Calculations on one added water molecule (whole or as two hydroxyls) in amorphous Ga-Zn oxide (Ga:Zn = 1:1) (at a site beside a void where it rests at charge 0 as two hydroxyls, with O bonded to Ga at 1.85 Å, Zn at 1.99 Å, Zn at 2.49 Å, and O bonded to Ga at 1.98 Å, Zn at 2.01 Å, Zn at 2.09 Å) with DD-PBE0 (remark: a learned potential made the glass; not checked against measurements, and a related check on crystals missed; one site in one model; includes a lasting rearrangement of the glass) yield a total energy of the two-hydroxyl configuration minus that of the molecular configuration of -0.31 eV.

Calculations on normal Ga-O bond near the interface of a-HfO2 on a-InGa3Zn2O8 (2.2 Å into the amorphous InGa3Zn2O8 from interface 1, total charge 0, reaction: Ga-O + HF → Ga-F + H-O) with HISS (remark: one path at one site in one model; the bonds that change differ from those named; an end point may not be fully relaxed; the path dips below its end; the products have a lower arrangement; not checked against measurements) yield a ΔEFS vs. neutral site + HF(g) of -0.03 eV.

With HISS, we obtain for S on the Si site in zinc-blende SiGe (space group F-43m, #216) (an ordered alloy, net spin 1 μB at charge +1 and 0 μB at charge 0) (remark: from an extrapolated curve; such barriers missed their lab check, and real ones can be far lower) a classical electron-capture energy barrier from the crossing of the configuration-coordinate curves, initial charge +1 of 0.98 eV.

Calculations on charge-compensated Cr-doped tetragonal ZrO2 (P42/nmc) with Cr on 6.25% of cation sites and vacancies on 1.56% of O sites (stress-free, one quasi-random Zr30Cr2O63 cell) with DFT-r2SCAN (remark: not checked against measurements) yield a shortest lattice parameter of the pseudocubic cell of 5.089 angstrom, a second-longest pseudocubic lattice parameter of 5.093 angstrom and a longest pseudocubic lattice parameter of 5.224 angstrom.

Calculations on the reaction chain-C6* → CCCC* + C2* on Ru/Si-terminated CsCl-type RuSi(110) (chain-C6: a chain of bare carbon atoms) with harmonic transition-state theory on RPBE//rev-vdW-DF2 (remark: the surface itself rearranges; a much lower path may exist) yield a log10 of the forward rate coefficient in s⁻¹ at 200 °C of -10.1, a log10 of the forward rate coefficient in s⁻¹ at 300 °C of -6.2, a log10 of the forward rate coefficient in s⁻¹ at 400 °C of -3.4 and a log10 of the reverse rate coefficient in s⁻¹ per surface site at 300 °C, for unit coverages of the reacting species of 3.0.

Calculations on the vacancy-vacancy pair (V_Si–V_C) in 4H-silicon carbide (space group P63mc, #186) (on the quasi-cubic site of C and the quasi-cubic site of Si, net spin 1 μB at charge -1 and 0 μB at charge -2, in a metastable form at charge -2) with DFT-HSE06 yield a transition level ε(-/2-) measured from the VBM of 2.35 eV and a transition level ε(-/2-) measured down from the CBM of 0.79 eV.

With r2SCAN-D4//ωB97X-D3(BJ), we obtain for the gas-phase dissociative electron attachment e⁻ + InMe(acac) → InMe⁻ + acac (acac: acetylacetonato) (remark: not checked against measurements) a thermochemical reaction threshold ΔE(0 K) of 2.25 eV.

With DFT-r2SCAN, we obtain for an O atom (bonded to 4 In; to 3 In without the defect; 2.72 Å from the defect) at an O vacancy holding two H (charge +2; as one H on metal and a hydroxyl; the missing O was bonded to 3 In and 1 Zn; nearest metals In at 1.9 Å, In at 2.3 Å, Zn at 2.6 Å, In at 2.8 Å and In at 3.4 Å) in amorphous In-Ga-Zn oxide (In:Ga:Zn = 10:1:1) (remark: not checked against measurements; a learned potential made the glass; without the cell's charged background, about 0.2 eV higher per unit of positive charge; with the core hole its sign may differ) an O 1s XPS binding energy shift (initial-state approximation) referenced to the mean of all O sites in the defect-free film of 0.48 eV and an initial-state contribution to the O 1s binding energy shift, referenced to the same atom with no defect present of 0.48 eV.

Calculations on L12 NbRu3 (r2SCAN structure) with r2SCAN+SOC + Boltzmann transport with a constant mean free path (remark: the same calculation in r2SCAN missed its lab check) yield an apparent carrier density 1/(e·abs(⟨RH⟩)) at 295 K of 7.89 ×10²² cm⁻³ and a ratio of Hall mobility to mean free path (in nm) at 295 K of 1.61 cm²/Vs.

Calculations on the gas-phase reaction Mg(acac)2(NHMe2) → Mg(acac)2 + HNMe2 (acac: acetylacetonato) with CCSD(T)//PBE0-D3(BJ) (remark: not checked against measurements) yield a bond-breaking enthalpy at 298 K of 68.8 kJ/mol.

With DFT (LDA), we obtain for wurtzite ZnO doped with 33.3% Mg on the cation sites ((0001) film at -1% biaxial strain, one quasi-random Zn32Mg16O48 cell, lowest unconstrained path found for polarization reversal in 48 formula units) (remark: not checked against measurements) a switching barrier Eb of 63.8 meV per formula unit.

With DFT-r2SCAN, we obtain for an H atom (of a hydroxyl; nearest O at 0.975 and 1.85 Å; its O has Zn at 2.10 Å (which has 5 O), In at 2.30 Å (5 O), In at 2.47 Å (6 O), In at 2.58 Å (6 O)) at interstitial H (charge -1; as a hydroxyl; nearest metals Zn at 2.3 Å, Ga at 2.5 Å, In at 2.7 Å, In at 2.7 Å and In at 2.7 Å) in amorphous In-Ga-Zn-O (In:Ga:Zn = 3:2:1) (remark: such values missed their lab check, which had only other elements; a learned potential made the glass; it may ionize in a larger cell; metals trap two of the electrons, and in HSE06 such forms are almost never as stable as charge +1; includes a lasting rearrangement of the glass) an electric quadrupole coupling constant C_Q of the ²H nucleus of 0.258 MHz and an electric field gradient asymmetry parameter of 0.05.

With B3LYP-D4/C-PCM, we obtain for the third intermediate in the aqueous cleavage of the Si-N bond of Si(NH2)F2-NHSiH3 (a cluster model of silicon nitride) by H3PO4 (3 further explicit waters, etchant at 1 mol/L, associative path; at this point: adduct) a distance between the central Si and the leaving N of 1.933 angstrom.

With BEEF-vdW on rev-vdW-DF2 geometries, we obtain for an ordered monolayer of the amine C18H39N (R-NH2 → RNH2*, R = octadecyl) on clean monoclinic ZrO2(-111) (2.25 molecules per nm², 1 per cell) (remark: not checked against measurements) an energy change per molecule on reaction of the gas with the uncoated surface (negative if energy is released) of -2.18 eV.

Calculations on F_i defect in amorphous In-Ga-Zn oxide, cation ratio In:Ga:Zn = 3:1:1 (charge -1, as a fluoride ion, with F bonded to In at 2.17 Å, Ga at 2.18 Å, In at 2.21 Å) with DFT-r2SCAN (remark: a learned potential made the glass) yield a highest harmonic LVM wavenumber of the defect in a rigid host of 456 cm^-1 and a Bader charge on that F atom of -0.81 e.

Calculations on the gas-phase reaction Rh(MeCp)(chd) → Rh(MeCp) + chd (chd: 1,3-cyclohexadiene) with optB88-vdW//PBE0-D3(BJ) (remark: not checked against measurements) yield an enthalpy change for the reaction at 298 K of 342.6 kJ/mol.

With r2SCAN+SOC + Boltzmann transport with a constant relaxation time, we obtain for SrNbO3 (space group Pnma, #62) (r2SCAN structure, axes a < c < b) (remark: the same calculation in r2SCAN missed its lab check on Hall coefficients for a constant mean free path) an ordinary low-field Hall coefficient RH for B ∥ a at 295 K (negative for electrons) of -3.04 ×10⁻¹⁰ m³/C, a low-field Hall coefficient R0 for H ∥ b at T = 295 K of -3.05 ×10⁻¹⁰ m³/C, an ordinary Hall resistivity per unit field ρH/B at 295 K for weak B along c (negative for electron-like conduction) of -3.01 ×10⁻¹⁰ m³/C and a direction-averaged initial slope dρ_H/dB of the ordinary Hall resistivity at 295 K (negative if electron-like) of -3.03 ×10⁻¹⁰ m³/C.

With LAK + Landauer transport, we obtain for Al substituting for Sc at the asymmetric 35.4° grain boundary (1 -4 1)/(-11 -4 5) (Σ27) in L12 Al3Sc (lowest arrangement found, 3.76 antisite atoms per nm²) (remark: the same calculation in r2SCAN missed its lab check on pure metals' clean boundaries) an areal resistance of 1.76 fΩ m², an average electron reflection coefficient, incident from the (1 -4 1) grain of 50.6 %, an average electron reflection coefficient, incident from the (-11 -4 5) grain of 49.5 % and a Landauer–Büttiker conductance per unit area of 0.2844 ×10¹⁵ S/m².

Calculations on the vacancy-mediated Si self-diffusion jump in lanthanum disilicide (space group I41/amd, #141) (2.44 Å jump with fractional vector -0.5, 0, 0.08) with RPBE + a wind-force scattering model (remark: the same calculation in r2SCAN missed its lab check; may not be converged; its sign is often wrong in transition metals) yield an electron-wind parameter K = ρZ_wind for I ∥ jump vector, counted negative when the wind drives the atom along the electron flow of -242 μΩ cm.

Calculations on the etch step CHF3(g) → CF2 (near the surface, with no covalent bond to it) + F (on 1 Sn) + H (on 1 O) (CHF3 breaking its C-F bond) on clean rutile SnO2(110) surface (1.29 nm² cell) with rev-vdW-DF2//r2SCAN+rVV10 (remark: not checked against measurements; sensitive to the slab's thickness) yield an energy of adsorption before reaction (negative = favourable) of -0.56 eV.

With r2SCAN+rVV10//rev-vdW-DF2, we obtain for the reaction RuCl4* + Si* → RuCl3* + SiCl* on Ru(0001) (remark: this method puts whole depositions too far uphill) a ΔrE for separately adsorbed species of 0.46 eV.

Calculations on C2H2 adsorbed on Co/Si-terminated CoSi(100) with detailed balance with unit sticking on rev-vdW-DF2 (remark: this method missed its lab check on binding energies) yield a base-10 logarithm of the desorption rate constant in s⁻¹ at 200 °C of -4.1, a base-10 logarithm of the desorption rate constant in s⁻¹ at 300 °C of -0.4 and a base-10 logarithm of the desorption rate constant in s⁻¹ at 400 °C of 2.2.

With rev-vdW-DF2//r2SCAN+rVV10, we obtain for the reaction Ga(CH3)2* + F* + Al(CH3)3(g) → Ga(CH3)3* + AlF(CH3)2(g) at a top Ga atom (originally bonded to 3 F and 2 O) on F-terminated β-Ga2O3(010) (11.6 F/nm²) (1.37 nm² cell) (remark: not checked against measurements; a state may be metastable; the surface is metastable, as it has a lower form) a ligand-uptake reaction energy of -0.25 eV.

With HSE06 on r2SCAN+rVV10 geometries, we obtain for a slab model of the tetragonal HfO2 (001) surface (P42/nmc, free-standing, 2 cation layers) (indexed on a 3.6 × 3.6 × 5.2 Å cell, bare, held to its symmetry) (remark: not checked against measurements; keeps its phase only while its symmetry is held; the k-mesh can miss a band edge) an EA (bulk band edge, mean of both faces) of 2.12 eV.

With r2SCAN+rVV10, we obtain for a Zr atom (in C4H13N2OZr; bonded to 2 N and O, and to 2 O of the surface) of the adsorbed product of the step O-Zr(NMe2)3* + H2O → O-Zr(NMe2)2(OH)* + HNMe2 (earlier: Zr(NMe2)4 binds at O-H and loses NMe2 as HNMe2) on α-cristobalite SiO2(101) with 4.9 single silanols per nm² (coverage 0.61 per nm²) (remark: the product may have lower forms) a shortest Zr-N bond distance of 2.02 angstrom, a d_max(Zr–N) of 2.12 angstrom, a r(Zr-O) of 2.07 angstrom, a shortest Zr–O_surf bond distance of 1.97 angstrom, a length of the longest bond from zirconium to surface oxygen of 2.43 angstrom and a height h above the top non-H atom of the adsorbate-free slab of 1.2 angstrom.

With B2GP-PLYP-D3(BJ)//ωB97X-D3(BJ), we obtain for the gas-phase dissociative ionization e⁻ + MoOCl(OtBu) → MoOCl⁺ + OtBu + 2 e⁻ (remark: not checked against measurements) a thermochemical reaction threshold ΔE(0 K) of 12.64 eV.

Calculations on a pair of neutral Al and I atoms in vacuum (lowest electronic state found, classical scattering by the repulsive part of the potential, by centre-of-mass energy) with scalar-relativistic PBE0 (remark: not checked against measurements) yield a MTCS at 100 eV of 4.20 Å², a MTCS at 300 eV of 2.42 Å², a MTCS at 1000 eV of 1.23 Å² and a MTCS at 3000 eV of 0.577 Å².

With PBEsol on HSE06 geometries, we obtain for Fe on Ga's site next to interstitial H in wurtzite GaN (space group P63mc) (charge +1, spin 5/2, about C3v symmetry, nucleus: Fe with 4 N at 1.91 to 2.21 Å, 1 H at 2.04 Å and 3 Ga at 2.65 Å, part of the defect and with the most spin) an atomic spin population (Voronoi partitioning) of 3.642 electrons.

Calculations on a Si dangling bond (backed by three Si, a model of the Pb1 centre) near the interface of Si(001)/SiO2 interface, model 3 (1.1 Å into the Si from interface 1, Fermi level at the VBM of Si, against H2 molecules) with HISS (remark: one site in one model; not checked against measurements) yield a formation energy starting from the H-saturated site, charge state q = +1 of 0.90 eV, a formation energy starting from the H-saturated site, charge state q = 0 of 1.12 eV and a formation energy starting from the H-saturated site, charge state q = -1 of 2.53 eV.

With HSE06 on r2SCAN geometries, we obtain for an In atom (bonded to 6 O at 2.10 to 2.55 Å) in amorphous In-Ga-Zn-O (In:Ga:Zn = 5:1:6) (defect-free, quenched sample 1) (remark: such values missed their lab check, which had only other elements; a learned potential made the glass) a C_Q(¹¹⁵In) of -249 MHz.

Calculations on octafluorocyclobutane adsorbed on a free monolayer of MoS2, with one top S in 16 missing (coverage 0.72 per nm², intact) with r2SCAN+rVV10 (remark: not checked against measurements) yield an adsorption energy, defined as E(adsorbate/surface) − E(surface) − E(free adsorbate) of -0.39 eV.

With DFT-r2SCAN, we obtain for interstitial Rh in beta-Si3N4 (space group P63/m) (net spin 2 μB at charge +1 and 1 μB at charge 0) (remark: such values missed their lab check) a photoluminescence linewidth at 0 K for recombination of a conduction-band electron with the defect in charge state +1 of 0.43 eV and a FWHM at 0 K of the luminescence from hole capture by a centre of charge 0 of 0.51 eV.